Simulation summary

We ran PET-OMat-S (machine-learned potential) on Ruddlesden–Popper Li$_2$SrNb$_2$O$_7$ (space group I4/mmm, No. 139) ((001)-plane biaxial strain: +2%) and found that its strain energy is 8.934 meV/atom and its average in-plane normal stress (+ tensile, − compressive) is 5.708 GPa.
When a two-dimensional crystal of FeOCl is calculated with WC (remark: not the ground state), the work function is 6.4 eV.
We ran PET-OMat-S (machine-learned potential) on TaNbC (space group P2/m, No. 10) and found that its ΔE$_f$ is -0.6 eV per atom.
When Hf$_2$Zr$_3$Al (space group R32, No. 155) is calculated with PET-OMat-S (machine-learned potential) (remark: without LO-TO splitting), the highest Γ-point phonon frequency is 292 cm-1.